- scandium oxyorthosilicate (Cmc21, orthorhombic): HSE06 energy of formation -3.4 eV per atom
- Al3BSbAs3 (Amm2, orthorhombic): SevenNet-0 (machine-learned potential) energy of formation -0.2 eV per atom
- InAl5As3P3 (P3m1, trigonal): PET-OMAD-S (machine-learned potential) energy of formation -0.4 eV per atom
- Al4P2AsSb (P-4m2): LDA energy of formation -0.4 eV per atom
- ordered PbS0.25Se0.25Te0.5 (R3m, rhombohedral): LDA energy of formation -0.3 eV per atom
- Ag4SnBi (F-43m, cubic): PBEsol energy of formation 0.0 eV per atom
- Ti3TaNb2Mo3Al3 (Cmm2, orthorhombic): TPSS (remark: doubtful: it includes the strain energy of another functional's geometry) energy of formation -0.3 eV per atom
- MoIr3 (P63/mmc, hexagonal): SOGGA11 energy of formation -0.4 eV per atom
- HfTaMo2 (P4/mmm): HSE06 energy of formation 0.0 eV per atom
- ordered In0.8Ga0.2As (R3m, rhombohedral): PET-MAD-S 1.6 (machine-learned potential) energy of formation -0.4 eV per atom
- K2ZnO2 (I4/mmm, tetragonal): LDA energy of formation -1.5 eV per atom
- Ba2Ni2Pt (P-3m1, trigonal): PBEsol energy of formation -0.3 eV per atom
- ZnSnAsSb (R3m, rhombohedral): LDA energy of formation 0.0 eV per atom
- ordered HfSn0.5Ge0.5O4 (C222, orthorhombic): r2SCAN energy of formation -2.7 eV per atom
- Cd2Sn2BiAs3 (C2, monoclinic): HSE06 energy of formation -0.1 eV per atom
- Ti6PdIn (Pm-3, cubic): r²SCAN+SOC energy of formation -0.3 eV per atom
- ordered Mg0.25Hg0.125Zn0.625Se (P3m1, trigonal): PBEsol energy of formation -0.7 eV per atom
- GaSb4P2As3 (I-4m2, tetragonal): r²SCAN+rVV10 energy of formation 0.2 eV per atom
- Pb2MgN6C6O6 (R-3, rhombohedral): r2SCAN energy of formation -0.9 eV per atom
- SrMg2Sn2 (I4/mmm): HSE06 energy of formation -0.3 eV per atom
- ordered W0.5Mo0.5S1.5Te0.5 (P3m1, trigonal): LDA (remark: doubtful: it includes the strain energy of another functional's geometry) energy of formation -0.8 eV per atom
- Pt7Cu (Fm-3m): PET-OMat-S (machine-learned potential) energy of formation -0.1 eV per atom
- LaAgMgGa4 (P4/mmm): r2SCAN energy of formation -0.3 eV per atom
- Pd5In (P4/mmm, tetragonal): r2SCAN energy of formation -0.2 eV per atom
- ordered Mg0.5Zn0.5SnO3 (Imm2, orthorhombic): HSE06 energy of formation -1.6 eV per atom
- La6Sn3O2 (I4/mmm, tetragonal): HSE06 energy of formation -1.6 eV per atom
- ordered Cs0.5Rb1.5TlInTe2 (Pm, monoclinic): LDA energy of formation -0.6 eV per atom
- NaAgZnS2 (P3m1): BEEF-vdW energy of formation -0.6 eV per atom
- GaAlNP (Pmc21, orthorhombic): PBEsol energy of formation -0.6 eV per atom
- PtZn2 (I4/mmm, tetragonal): PET-MAD-S 1.6 (machine-learned potential) energy of formation -0.4 eV per atom
- MgPt6Si (P4/mmm): HSE06 energy of formation -0.6 eV per atom
- Mg3AlB8 (P6/mmm, hexagonal): HSE06 energy of formation -0.1 eV per atom